Simulation summary

amorphous Al2O3 surface bearing 7.2 OH groups per nm², reaction O-[C6H15Si]* + MoO2Cl2 → O-MoOCl2(O[C6H15Si])* at a full inhibitor layer of butyl(dimethylamino)dimethylsilane (bound by SiMe2(nBu)(NMe2) + H* → SiC6H15* + C2H7N; 2.7 per nm²), less one molecule per cell,, 1.11 nm² cell by r²SCAN+rVV10 (remark: not checked against measurements; an unconfirmed saddle; one patch of a glass that a learned potential made; the reference layer relaxed to a lower form; the slab has a lower form) -> ETS − E(separated reactants) 0.20 eV, activation barrier relative to the adsorbed state 1.21 eV
amorphous Si3N4 with 4.3 NH2 and 4.3 NH per 100 Å² of surface, reaction RuO4 → RuO4* (in which the surface's Si-N bond parts) at a full inhibitor layer of butylamine (bound by BuNH2 → C4H11N*; 1.7 per nm²), less one molecule per cell,, 1.16 nm² cell by rev-vdW-DF2//r²SCAN+rVV10 (remark: not checked against measurements; a lower path may exist; from a constrained structure, not a true saddle; its edge-sharing tetrahedra may be unusually reactive; one patch of a glass that a learned potential made; the slab has a lower form) -> ETS − E(separated reactants) 1.64 eV, ETS(inhibited) − ETS(uninhibited), each at its best site 1.31 eV
amorphous SiO2 surface bearing 4.1 OH groups per nm², reaction O-[C4H12NSi]* + HfCp2Me2 → O-Hf(C5H5)2Me* + [C4H12NSi]Me (HfCp2Me2 = bis(cyclopentadienyl)dimethylhafnium) at a full inhibitor layer of bis(dimethylamino)dimethylsilane (bound by SiMe2(NMe2)2 + H* → SiC4H12N* + C2H7N; 2.1 per nm²), 1.45 nm² cell by HSE06-D3(BJ)//r²SCAN+rVV10 (remark: not checked against measurements; a higher saddle may lie on the way; from a constrained structure, not a true saddle; one patch of a glass that a learned potential made; the slab has a lower form) -> ETS − E(separated reactants) 1.99 eV, activation barrier relative to the adsorbed state 2.91 eV
pristine Ru(0001), reaction [C5H6O2]H* + Hf(NEtMe)4 → [C5H6O2]Hf(NEtMe)3* + HNEtMe (Hf(NEtMe)4 = tetrakis(ethylmethylamido)hafnium) at a full inhibitor layer of acetylacetone (enol) (bound by Hacac → C5H7O2* + ½ H2; 2.5 per nm²), less one molecule per cell,, 1.57 nm² cell by rev-vdW-DF2//r²SCAN+rVV10 (remark: not checked against measurements) -> ETS − E(separated reactants) -0.85 eV, activation barrier relative to the adsorbed state 0.26 eV, ΔEr for forming the adsorbed products from the non-interacting reactants -1.62 eV, E(separated products) − E(separated reactants) -1.47 eV
bare W(110), reaction [C3H7O]* + HfCp(NMe2)3 → NMe2* + [C3H7O]Hf(C5H5)(NMe2)2 (HfCp(NMe2)3 = (cyclopentadienyl)tris(dimethylamido)hafnium) at a full inhibitor layer of isopropanol (bound by iPrOH → C3H7O* + ½ H2; 4.0 per nm²), less one molecule per cell,, 1.48 nm² cell by rev-vdW-DF2//r²SCAN+rVV10 (remark: not checked against measurements; the top may be a constrained point on the way into the layer) -> ETS − E(separated reactants) 0.49 eV
clean TiN(100) surface, reaction [C4H3S]* + Ru(EtCp)2 → EtCp* + [C4H3S]Ru(EtCp)* (Ru(EtCp)2 = bis(ethylcyclopentadienyl)ruthenium) at a full inhibitor layer of thiophene (bound by thiophene → C4H3S* + ½ H2; 3.9 per nm²), less one molecule per cell,, 1.78 nm² cell by optB88-vdW//r²SCAN+rVV10 (remark: not checked against measurements; from a constrained structure, not a true saddle) -> ETS − E(separated reactants) 2.48 eV, activation barrier relative to the adsorbed state 3.82 eV
amorphous HfO2 surface bearing 6.7 OH groups per nm², reaction O-H* + MoO2Cl2 → O-MoO2Cl* + HCl at a full inhibitor layer of butanethiol (bound by BuSH + OH* → C4H9S* + H2O; 3.3 per nm²), less one molecule per cell,, 1.19 nm² cell by HSE06-D3(BJ)//r²SCAN+rVV10 (remark: not checked against measurements; one patch of a glass that a learned potential made) -> ETS − E(separated reactants) -0.83 eV, activation barrier relative to the adsorbed state 0.52 eV, ETS(inhibited) − ETS(uninhibited), each at its best site 0.33 eV, ΔEr for forming the adsorbed products from the non-interacting reactants -1.04 eV, E(separated products) − E(separated reactants) -0.60 eV
pristine Cu(111), reaction HfCp(NMe2)3 → C11H22HfN3* + H* (by C-H scission; HfCp(NMe2)3 = (cyclopentadienyl)tris(dimethylamido)hafnium) at a full inhibitor layer of 1,3-dimethylimidazol-2-ylidene (bound by IMe → C5H7N2* + ½ H2; 3.4 per nm²), 1.48 nm² cell by rev-vdW-DF2//r²SCAN+rVV10 (remark: not checked against measurements; the inhibitors move aside, over an unknown barrier) -> ETS − E(separated reactants) 1.29 eV, activation barrier relative to the adsorbed state 1.99 eV, ETS(inhibited) − ETS(uninhibited), each at its best site 1.63 eV
phosphosilicate glass with one P to eight Si (modelled as Si32P4O74), reaction P=O + NH3 → P(NH2)-OH of one molecule with one P=O bond, at one 1.45 Å bond picked for a low transition state, with the attacked P bonded to 4 O, and the double bond's O to 1 P by r²SCAN on r²SCAN+rVV10 geometries (remark: barely checked against measurements; the glass is a bond-switching model; probably about 0.2 eV too low, to judge by coupled cluster on molecules) -> reaction barrier measured from the free molecule and the empty glass 1.36 eV
bare Mo(110), reaction [C4H4N]* + MoCl5 → Cl* + [C4H4N]MoCl4* at a full inhibitor layer of pyrrole (bound by pyrrole → C4H4N* + ½ H2; 4.6 per nm²), 1.54 nm² cell by rev-vdW-DF2//r²SCAN+rVV10 (remark: not checked against measurements; an unconfirmed saddle) -> ETS − E(separated reactants) -0.38 eV